TeOF$_2$ (Pnna, no. 52); DFT-r2SCAN; bandgap (r2SCAN, SOC not included): 3.57 eV
Rb$_3$Mg$_2$Cl$_7$ (I4/mmm, no. 139); DFT-r2SCAN; bandgap (r2SCAN, SOC not included): 5.59 eV